DFT results

Compound, Case, Functional, Remark, Mean Born effective charge of Ca [e], Mean Born effective charge of Hf [e], Mean Born effective charge of W [e], Mean Born effective charge of O [e]
tetragonal polymorph of HfO2 (P42/nmc) with 6.25% of its cation sites taken by Ca and 6.25% by W, "stress-free, one quasi-random Hf28Ca2W2O64 cell", r²SCAN+rVV10, "the tetragonal cell is distorted, and is tetragonal only on average", 2.53, 5.28, 6.76, -2.60